Computed values

| Formula | Symmetry | Case | Method | Lowest optical phonon at the zone centre (negative if imaginary) [cm⁻¹] |
|---|---|---|---|---|
| tetragonal Lu10CuAu | I4/mmm | +2.4% [001] uniaxial strain, lateral dimensions fixed | PET-OMAD-S (machine-learned potential) | 42.78 |